Computed values

* (11-20)-oriented Fe surface in P6/mmm, 5.7 Å thick film: r2SCAN (remark: doubtful) specific surface energy 2.34 J/m2 [experimental value: Fe (Im-3m): mean surface energy 2.1 J/m² (generally measured just below the melting point)]
* Cu$_{2}$Y$_{2}$Mg in P4/mbm, Lu$_\text{Y}$, doped with 25% lutetium: MS-B86bl density of states within about 0.4 eV of the Fermi energy 0.857 states/eV per atom
* ordered HgSe$_{0.5}$S$_{0.5}$ in P2$_{1}$/m: PBEsol+D3 (remark: doubtful) harmonic average of the effective mass of holes over crystal directions 0.692 mₑ
* Fe2P2O7 in C2/m, Ag substituting for Fe, 1 in 6: PBEsol computed largest energy gap near the Fermi level 0.627 eV, computed E$_{LUMO}$ − E$_{HOMO}$ 0.000 eV
* CoMn$_{2}$O$_{6}$ in P-31m: rev-vdW-DF2+SOC (remark: doubtful: the run may have ended in a false, metastable or unconverged electronic or spin state) net spin moment 0.56 Bohr magnetons per atom
* (010)-oriented AuAgK$_{2}$S$_{2}$ surface in C2/m, 12.6 Å thick film: PET-MAD-S 1.6 (machine-learned potential) specific surface energy 0.20 J/m2
* NiPdSr$_{2}$As$_{4}$ in Pm, Ag$_\text{Pd}$, 1-in-4 replacement: PBEsol substitutional energy 1.17 eV
* MgPt2Zn2Ga2 in R-3m, Al substituting for Pt, 1 in 8: PBEsol density of states within about 0.4 eV of the Fermi energy 0.291 states/eV per atom
* Bi$_{2}$Ag$_{2}$O$_{2}$SSe in P4mm, P$_\text{S}$, 1-in-4 replacement: EV93 largest single-site spin moment (m$_{max}$) 0.180 μ_B
* (001)-oriented Sn$_{3}$Nb$_{2}$ surface in Cmce, 7.1 Å thick film: HSE06 (remark: doubtful: it includes the strain energy of another functional's geometry) specific surface energy 1.48 J/m2
* IrCs$_{3}$O$_{4}$ in I4/mmm, Rh$_\text{Ir}$, 1-in-4 replacement: HSE06 (remark: doubtful: it includes the strain energy of another functional's geometry) substitutional energy 1.42 eV
* Ca3Pt2In3 in P-62m, (10-10) surface, 19.1 Å film: vdW-DF-cx (remark: doubtful: it includes the strain energy of another functional's geometry) specific surface energy 1.08 J/m2
* (100)-oriented NiCoMo$_{2}$ surface in I4/mmm, 7.4 Å thick film: SevenNet-0 (machine-learned potential) specific surface energy 2.42 J/m2
* Ba4ZrTa2RuO12 in R-3m: MACE-MPA-0 (machine-learned potential) ΔH$_{f}$ -2.92 eV per atom
* NbOBr2 in P-1, sheet, 2 layers: r2SCAN computed lowest direct band-gap energy E$_{dir}$ 1.270 eV
* (110)-oriented Pt$_{3}$RhRu$_{4}$ surface in P4mm, 3.8 Å thick film: LDA workfunction 5.34 eV
* Al$_{2}$Ru$_{3}$La$_{5}$ in I2$_{1}$3, V$_\text{La}$ (q = 0) (16-fold site), 40-atom supercell: HSE06 computed E$_{LUMO}$ − E$_{HOMO}$ 0.000 eV
* Sc$_{6}$O$_{5}$ in C2/m: r2SCAN cell parameter a 5.472 angstrom, unit cell dimension b 9.446 angstrom, c lattice constant 5.460 angstrom
* Al$_{6}$AgNiRu$_{2}$ in C2: HSE06 density of states within about 0.4 eV of the Fermi energy 0.129 states/eV per atom
* IrLi$_{2}$Br$_{6}$ in P-31m: PBEsol+SOC net spin moment 0.00 Bohr magnetons per atom
* Ir$_{2}$Ba$_{2}$BGe$_{2}$ in C2/m, B$_\text{Ir}$ (q = 0), 28-atom supercell: r2SCAN largest displacement of a host atom 0.695 angstrom
* Pd9CuSn2 in P4/mmm: HISS density of states within about 0.4 eV of the Fermi energy 0.479 states/eV per atom
* W$_{3}$V$_{2}$Nb$_{3}$ in Cmmm: r²SCAN+SOC density of states within about 0.4 eV of the Fermi energy 1.043 states/eV per atom, mixing energy relative to V$_{5}$W$_{3}$ and Nb$_{5}$W$_{3}$ in the Cmmm structure 28.95 meV atom⁻¹
* (001)-oriented CuMo$_{5}$Nb$_{6}$ surface in Immm, 20.2 Å thick film: HSE06 workfunction 4.78 eV